With r²SCAN+rVV10, we obtain for Pt(111) on AlN(10−10) (wurtzite structure) (remark: this method failed its lab check) an interface separation energy of 2.76 J m⁻², a min(W_sep, 2γ_metal) of 2.76 J m⁻² and a wetting angle of 72 degrees. With r²SCAN+rVV10, we obtain for hexagonal WSe2(0001) covered by cubic HfC(100) (remark: this method failed a lab check: work of separation) a work of separation per unit area of 0.53 J m⁻². With r²SCAN+rVV10, we obtain for Im-3m Nb(100) on Pnma GeSe(100) (remark: this method failed a lab check: work of separation) a work of separation per unit area of 3.43 J m⁻². Calculations on orthorhombic MoO3(100) covered by tetragonal TiAl(101) with r²SCAN+rVV10 (remark: this method failed a lab check: work of separation) yield a work of separation per unit area of 3.44 J m⁻². Calculations on cubic RuSi(110) covered by monoclinic ZrSe3(001) with r²SCAN+rVV10 yield a work of separation per unit area of 0.97 J m⁻², a shortest interatomic distance across the interface of 2.37 Å and an interface dipole Δ of -0.22 eV. With r²SCAN+rVV10, we obtain for NiAl(110) on Li2O(110) (antifluorite structure) (remark: this method failed a lab check: a work of adhesion's change between two substrates) an interface separation energy of 1.25 J m⁻², a min(W_sep, 2γ_metal) of 1.25 J m⁻² and a wetting angle of 112 degrees. Calculations on the Cu(111)–VSi2(0001) interface with r²SCAN+rVV10 yield an interface separation energy of 3.17 J m⁻², a min(W_sep, 2γ_metal) of 3.17 J m⁻², a wetting angle of 45 degrees and an interface distance d_int of 2.03 Å. With r²SCAN+rVV10, we obtain for tetragonal CaGeN2(001) covered by tetragonal BaTe3(001) a work of separation per unit area of 1.19 J m⁻², a shortest interatomic distance across the interface of 2.08 Å and an interface dipole Δ of 0.91 eV. With r²SCAN+rVV10, we obtain for triclinic HfZrO4(001) [baddeleyite (001)] covered by cubic NbC(100) (remark: this method failed a lab check: work of separation) a work of separation per unit area of 1.59 J m⁻². Calculations on cubic InSb(110) covered by tetragonal ZnSiAs2(110) with r²SCAN+rVV10 yield a work of separation per unit area of 0.71 J m⁻², a shortest interatomic distance across the interface of 2.56 Å and an interface dipole Δ of 0.43 eV. With r²SCAN+rVV10, we obtain for the RuAl(110)–β-silicon nitride-type Si3N4(10−10) interface (remark: this method failed its lab check) an interface separation energy of 2.77 J m⁻², a min(W_sep, 2γ_metal) of 2.77 J m⁻² and a wetting angle of 89 degrees. Calculations on cubic NdPdBi(100) covered by orthorhombic Ba2ZnAs2(010) with r²SCAN+rVV10 yield a work of separation per unit area of 1.24 J m⁻², a shortest interatomic distance across the interface of 2.79 Å and an interface dipole Δ of -1.68 eV.